We ran HSE06 on the Hf_Al–V_O complex in rhombohedral perovskite lanthanum aluminum oxide (in its lowest form at each charge) (remark: rough, as the host's stress is far from linear; the supercell may bias an open shell's anisotropy; not checked against measurements) and found that its lowest principal value of the elastic dipole (positive if it expands the crystal) (charge -1, Fermi level at the valence band top) is 14.1 eV, its middle principal value of the elastic dipole (positive if it expands the crystal) (charge -1, Fermi level at the valence band top) is 16.9 eV and its highest principal value of the elastic dipole (positive if it expands the crystal) (charge -1, Fermi level at the valence band top) is 19.6 eV.
We ran HSE06-D3(BJ)//r2SCAN+rVV10 on the ligand transfer F* + SOCl2 → Cl* + SOFCl, which hands Cl to a top In atom (originally bonded to 6 F) on InF3(01-12) (1.17 nm² cell) (remark: r2SCAN+rVV10 missed its lab check on barriers; the barrier may be largely the molecule's release from another site) and found that its activation barrier (from the adsorbed state) is 0.67 eV, its transition-state energy (relative to the separated reactants) is 0.07 eV, its reverse barrier (from the adsorbed products) is 0.63 eV and its overall barrier (largest rise from any state to a later one, desorption included) is 0.67 eV.
When Co-doped Cu(111) (one substitutional dopant, site 2.1 Å below the surface) is calculated with RPBE on rescaled rev-vdW-DF2 geometries (remark: the same calculation in rev-vdW-DF2 missed its lab check on pure metals; its moment differs between functionals, so its structure may too; a lower magnetic state may have been missed), the substitution energy (Co taken from ferromagnetic solid Co, Cu returned to solid Cu) is 0.64 eV.
We ran PBEsol on HSE06 geometries on the Be_Ga–V_N complex in wurtzite gallium(III) nitride (charge +1, spin 1/2, about C3v symmetry, nucleus: Ga with 4 N at 1.94 to 1.97 Å, 5.26 Å from the atom with the most spin, mean of 3 alike) (remark: this charge is never the stable one) and found that its quadrupole coupling eQVzz/h of ⁶⁹Ga is 4.72 MHz and its net spin on the atom (in its Voronoi cell) is 0.002 electrons.
When an In atom (bonded to 5 O and 1 H; to 5 O without the defect; 2.23 Å from the defect) at interstitial H (charge -1; as H on metal; nearest metals In at 1.8 Å, In at 2.2 Å, In at 2.5 Å, Ga at 3.0 Å and Ga at 3.2 Å) in amorphous indium-gallium oxide (1:1 In:Ga) is calculated with r2SCAN (remark: not checked against measurements; a learned potential made the glass; usually not the lowest form at this charge; without the cell's charged background, about 0.2 eV higher per unit of positive charge; with the core hole its sign may differ), the initial-state In 1s binding-energy shift (relative to its element's mean in the defect-free film) is -0.07 eV and the initial-state In 1s binding-energy shift (relative to the same atom without the defect) is 0.00 eV.
We ran r2SCAN on Cr diffusing by the vacancy mechanism in rhenium (P6_3/mmc) (on Re's site, paired with a vacancy of Re) and found that its Bader charge of Cr (in the lowest state) is 0.75 e, its magnetic moment of Cr (in the lowest state) is 2.18 μB, its relaxation volume (in the lowest state) is -6.2 Å³ and its shortest Cr-Re distance (in the lowest state) is 2.67 Å.
When an O atom (bonded to 4 In at 2.12 to 2.36 Å) in amorphous In2O3 (defect-free, quenched sample 7) is calculated with r2SCAN (remark: such values missed their lab check; a learned potential made the glass), the quadrupole coupling C_Q of ¹⁷O is -3.09 MHz and the field-gradient asymmetry η is 0.66.
When S on O's site in monoclinic HfO2 (P21/c) (charge +4, on the O site with 3 Hf at 2.04 to 2.14 Å, atom: S with 2 O at 1.63 to 1.68 Å and 4 Hf at 2.51 to 3.25 Å, part of the defect) is calculated with PBEsol ΔSCF on r2SCAN geometries (remark: such values missed their lab check, which had only other elements; metastable, as the same atoms form a lower defect), the core-level S 2p binding-energy shift (relative to S on O's site at charge 0) is 5.66 eV.
We ran HSE06-D3(BJ)//r2SCAN+rVV10 on the reaction O-H* + Ta(NtBu)(NEt2)3 → O-Ta(NtBu)(NEt2)2* + HNEt2 (first ligand exchange) on hydroxylated monoclinic ZrO2(001) with 7.5 bridging OH/nm² (1.07 nm² cell) (remark: r2SCAN+rVV10 missed its lab check on barriers; a lower path may exist; crowded by its periodic images) and found that its activation barrier (from the adsorbed state) is 0.43 eV, its transition-state energy (relative to the separated reactants) is -1.44 eV and its reverse barrier (from the adsorbed products) is 0.62 eV.
When an O atom (bonded to 1 In and 3 Zn; 3.47 Å from the defect) at an O vacancy holding one H (charge +1; as H on metal; the missing O was bonded to 1 Ga and 3 Zn; nearest metals Zn at 1.7 Å, Zn at 2.1 Å, Ga at 2.7 Å, Zn at 2.7 Å and Ga at 3.5 Å) in amorphous In-Ga-Zn oxide (In:Ga:Zn = 1:3:6) is calculated with r2SCAN (remark: not checked against measurements; a learned potential made the glass; without the cell's charged background, about 0.2 eV higher per unit of positive charge; with the core hole its sign may differ), the initial-state O 1s binding-energy shift (relative to its element's mean in the defect-free film) is 0.02 eV and the initial-state O 1s binding-energy shift (relative to the same atom without the defect) is 0.03 eV.
We ran ωB97M-V/SMD//B3LYP-D4 on the intermediate in the aqueous cleavage of the Ge-O bond of Ge(OH)3-OSiH3 (a cluster model of SiGe's oxide) by OH⁻ (no further explicit waters, etchant at 1 mol/L, associative path; at this point: adduct) and found that its Ge-O Wiberg bond order (bond to the leaving group) is 0.53, its intrinsic atomic orbital charge on the central Ge is 1.71 e and its intrinsic atomic orbital charge on the leaving O is -1.03 e.
When the reaction Co(acac)* → Co* + acac* on Co/Si-terminated CoSi2(110) (acac: acetylacetonate) is calculated with optB88-vdW//rev-vdW-DF2 (remark: the same calculation in rev-vdW-DF2 missed its lab check; the barrier may be too low, as DFT didn't follow the whole path), the activation barrier from the adsorbed reactant is 0.59 eV.
When a vacancy of P next to interstitial H in zinc-blende InP (F-43m) (charge 0, C2v symmetry, local vibrational mode: the highest of 3, an asymmetric In-H-In stretch) is calculated with r2SCAN (remark: the cell may be too small; may depend on the cell's size and k-points), the share of the mode's kinetic energy (on the defect's H) is 0.99 and the angle of the motion from a ⟨110⟩ direction (for the defect's H) is 1 degrees.
When the F_O–Zn_Al complex in alpha-aluminium oxide (R-3c) (in its lowest form at each charge) is calculated with HSEsol (remark: not checked against measurements), the lowest principal value of the elastic dipole (positive if it expands the crystal) (charge -2, Fermi level at the valence band top) is 4.8 eV, the middle principal value of the elastic dipole (positive if it expands the crystal) (charge -2, Fermi level at the valence band top) is 24.1 eV and the highest principal value of the elastic dipole (positive if it expands the crystal) (charge -2, Fermi level at the valence band top) is 28.6 eV.
When zinc(II) oxide (P6_3mc) (wurtzite structure, in compression along [0001], other stresses relaxed) is calculated with RPBE (remark: not checked against measurements), the ideal compressive strength (first peak of the true stress) is 8.47 GPa and the engineering compressive strain at the peak stress is 10 %.
We ran HSE06 at r2SCAN's lattice on Si on Y's site next to interstitial H in cubic Y2O3 (Ia-3) (charge 0, C3 symmetry, local vibrational mode: the highest of 4, mainly a stretch of Si-H) (remark: the structure may be metastable in r2SCAN) and found that its harmonic wavenumber is 2349 cm-1.
When lead-doped In2O3 (Ia-3) containing 9.5×10²⁰ cm⁻³ of substitutional Pb_In (3.12% of that sublattice) (periodic array of neutral dopants, site beside 6 O, at the undoped r2SCAN lattice, site symmetry 2, no spin-orbit coupling) is calculated with HSE06 on r2SCAN geometries (remark: not checked against measurements; another form is close in energy, and other methods may prefer it; unreliable, as the coarse k-mesh may polarize the carriers falsely; its carriers are neither clearly free nor bound), the spin splitting of the valence band edge (minority minus majority) is 0.025 eV.
When a self-standing TiO2(111) film of 4 cationic layers derived from the bulk brookite structure (indexed on a 9.2 × 5.4 × 5.1 Å cell, with 4 HF taken up on each face per 74 Å² cell) is calculated with LDA on r2SCAN+rVV10 geometries (remark: not checked against measurements), the surface energy (mean of both faces, relative to the crystal and free HF at 0 K) is -0.43 J/m2 and the energy change from the bare film (per HF taken up, negative if favorable) is -1.788 eV.
When one N2 molecule in a-CaMgSi2O6 (at one cell's bottleneck, in a ring of 2 Mg, 4 Si and 6 O atoms, centred 1.74 Å from the nearest atom of the undisturbed glass, closest contact N to Mg 2.38 Å) is calculated with rev-vdW-DF2 on r2SCAN+rVV10 geometries (remark: not checked against measurements; a learned potential made the glass; bonds of the glass change), the barrier to permeation (highest point of the easiest path through the glass, relative to the free gas) is 2.07 eV and the barrier to diffusion (highest point of the easiest path through the glass, relative to the lowest site) is 1.81 eV.
When the gas-phase dissociative ionization e⁻ + TaCl3(OiPr)2 → TaCl3(OiPr)⁺ + OiPr + 2 e⁻ is calculated with B2GP-PLYP-D3(BJ)//ωB97X-D3(BJ) (remark: not checked against measurements), the thermochemical threshold energy at 0 K is 10.66 eV.
When Fe_In point defect close to the interface of amorphous HfO2 on amorphous In3GaZn2O8 (0.7 Å into the amorphous In3GaZn2O8 from interface 2, at a site bonded to 6 O) is calculated with HSE06 (remark: one site in one model; this method missed its lab check), the isotropic Fe-57 hyperfine coupling of the atom with the most spin (charge state 0) is -22.9 MHz.
When Be on Pt's site in PtAl2 (Fm-3m) is calculated with RPBE on r2SCAN geometries (remark: not checked against measurements), the solution energy (against bulk Be and bulk Pt) is 2.67 eV.
We ran rev-vdW-DF2//r2SCAN+rVV10 on the reaction Sn (second layer) + Ge (top layer) → Sn (top layer) + Ge (second layer) (direct exchange between the top two layers; the two bonded atoms swap places directly, with no adatom or vacancy to help) on bare germanium (001) wafer surface, 2×1 reconstructed (2.56 nm² cell) (remark: not checked against measurements; a bare dimer is flat rather than buckled in some state; a structure isn't fully relaxed; its electronic state is in doubt) and found that its activation barrier (largest rise from a minimum to a saddle) is 1.01 eV and its reverse barrier (largest rise from a minimum to a saddle) is 1.22 eV.
When gaseous RhCp(CO) (name: carbonyl(cyclopentadienyl)rhodium) is calculated with binary-encounter-Bethe (BEB) theory on G0W0 levels//ωB97X-D3(BJ) (remark: not checked against measurements; a ground state's spin is unsure), the total electron-impact ionization cross section at 50 eV is 21.3 Å², the total electron-impact ionization cross section at 70 eV is 22.4 Å², the total electron-impact ionization cross section at 100 eV is 21.9 Å², the total electron-impact ionization cross section at 200 eV is 17.7 Å², the total electron-impact ionization cross section at 500 eV is 10.5 Å² and the total electron-impact ionization cross section at 1000 eV is 6.43 Å².
We ran r2SCAN on HSE06 geometries on the N_O–Sc_Hf complex in hafnium zirconate (Pc) (polar orthorhombic phase, Hf and Zr in alternate (001) planes, charge +1, spin 1/2, on the O site with 2 Hf and 1 Zr at a mean 2.11 Å, about C1 symmetry, nucleus: Sc with 6 O at 2.00 to 2.27 Å and 1 N at 2.08 Å, part of the defect, 2.08 Å from the atom with the most spin) and found that its net spin on the atom (in its Voronoi cell) is -0.001 electrons.
We ran HSE06 on Fe on Mg's site in MgO (Fm-3m) (charge 0, spin 2, about C2h symmetry, nucleus: Mg with 6 O at 2.09 to 2.10 Å, 4.22 Å from the atom with the most spin, mean of 2 alike) (remark: the isotropic part lacks core polarization) and found that its principal ²⁵Mg hyperfine value (smallest in size) is -0.33 MHz, its principal ²⁵Mg hyperfine value (middle in size) is -0.34 MHz and its principal ²⁵Mg hyperfine value (largest in size) is -0.62 MHz.
We ran HSE06 on amorphous In_5Ta_1O_x (remark: a learned potential made the glass; not checked against measurements; this method's gaps are too narrow, to judge by measurements on In-Ga-Zn oxides; larger cells give narrower gaps) and found that its computed gap with tail states is 2.60 eV.
When the O_N–Y_Al complex in wurtzite aluminium nitride (P6_3mc) (charge -1, C1 but nearly Cs symmetry) is calculated with HSE06 at r2SCAN's lattice, the mean distance from O to 2 Al neighbours (for the defect's O) is 1.769 Å.
We ran r2SCAN+rVV10 on the reaction C(CH3)3* → H* + CH2C(CH3)2(g) (β-hydride elimination; the group's β H atom goes to the Ga atom that bore the alkyl) at two bonded surface atoms (Ga-C(CH3)3 and bare As) on otherwise uncovered (110) surface of GaAs (1.35 nm² cell) (remark: the saddle covers only a later part of the step; the surface rearranged as it relaxed) and found that its Bader charge of the reacting Ga atom at the transition state is 0.77 e and its Bader charge of the reacting H atom at the transition state is -0.24 e.
When Ga on As's site near the interface of pseudomorphic In0.5Ga0.5As on InP(001) (3.8 Å into the In0.5Ga0.5As from interface 1, at a site bonded to 2 Ga + 2 In) is calculated with TASK (remark: one site in one model; the same calculation in HSE06 missed its lab check), the transition level above valence band of In0.5Ga0.5As (0/-1) is 0.32 eV and the transition level above valence band of In0.5Ga0.5As (-1/-2) is 0.72 eV.
We ran HSE06 on r2SCAN+rVV10 geometries on lanthanum and tantalum co-doped ZrO2, monoclinic P21/c polymorph, 6.25% and 6.25% of cation sites respectively (clamped to the polar phase's (001) plane at 0% biaxial strain, in its own lowest orientation, one quasi-random Zr28La2Ta2O64 cell) (remark: not checked against measurements) and found that its energy relative to the polar Pca21 film is -34.6 meV per formula unit.
When a ferroelectric Pca2_1 ZrO2(001) film sandwiched between Mo(110) electrodes under short-circuit conditions (8 cation planes thick, bcc Mo strained to fit the film, abrupt single-domain model, polarization counted from cubic fluorite, with 1/2 O added and 1/2 H added for each outermost cation at its top interface, polarized toward the top interface) is calculated with RPBE on r2SCAN+rVV10 geometries (remark: not checked against measurements), the out-of-plane electric field in the film (negative if it opposes the polarization) is -0.3 MV/cm.